Crystal  System  Method  Remark  Result
a regular Si-O bond near the interface of SiO2 on Si(001)  0.7 Å into the amorphous SiO2 from interface 1, total charge 0, reaction: Si-O + NH3 → Si-NH2 + H-O  RPBE  one path at one site in one model; the bonds that change differ from those named; more than one step, with one saddle converged; not checked against measurements  apparent activation energy relative to the separated neutral site and gas-phase NH3 2.60 eV
ordinary bond between two Si atoms near the boundary between SiO2 and Si0.5Ge0.5(001) epitaxially strained to Si  1.6 Å into the Si0.5Ge0.5 from interface 1, total charge 0, reaction: Si-Si + NH3 → Si-NH2 + H-Si  DFT-HSE06  one path at one site in one model; the bonds that change differ from those named; an end point may not be fully relaxed; not checked against measurements  apparent activation energy relative to the separated neutral site and gas-phase NH3 3.04 eV; E_FS relative to neutral site + NH3(g) 1.35 eV